First-principles data

## TiSnS2Se2 (space group Imm2)
PBEsol+DMFT results
maximum PM-phase persistent d-shell moment: 0.000 μ_B
highest instantaneous on-site magnetic moment of the d electrons: 1.430 μ_B

## MgFeNi2C (space group P4/mmm), -0.5% strain applied along the [100] axis
PBEsol+DMFT results
maximum PM-phase persistent d-shell moment: 0.798 μ_B
highest instantaneous on-site magnetic moment of the d electrons: 1.834 μ_B
QP mass enhancement: 1.967